| Compound | Symmetry | Case | Functional | Remark | Static dielectric constant |
|---|---|---|---|---|---|
| Pb2S3Sr | P-3m1, No. 164 | - | LDA | doubtful | 37.3 |
| ClHK2O | P21/m, No. 11 | +1% [001] uniaxial strain | GGA-PBEsol | - | 6.9 |
| ZnSiAsP | I212121 | - | GGA-PBEsol | doubtful | 13.4 |
| ordered AlP0.4Sb0.6 | C2, No. 5 | - | r²SCAN | - | 11.1 |
| AcNaTe2 | P63/mmc, No. 194 | - | r²SCAN | - | 14.7 |
| HfIn2MgO6 | R3, No. 146 | - | r2SCAN+D3(BJ) | - | 13.3 |
| HRbS | Cmcm, No. 63 | +2% (001) biaxial strain | GGA-PBEsol | - | 6.7 |
| Al2MgS3Se | Cm, No. 8 | - | r2SCAN+D3(BJ)-ATM | - | 7.0 |
| Br2CdClNa | P21/m, No. 11 | - | r²SCAN | - | 7.1 |
| ordered BeZnTe0.5Se1.5 | Pm, No. 6 | -1% (100) biaxial strain | r²SCAN | - | 8.8 |
| AlLuO8Ta2 | Imm2, No. 44 | - | GGA-PBEsol | - | 67.5 |
| ordered YHf0.5Ti0.5NO2 | C2, No. 5 | - | r²SCAN | - | 43.0 |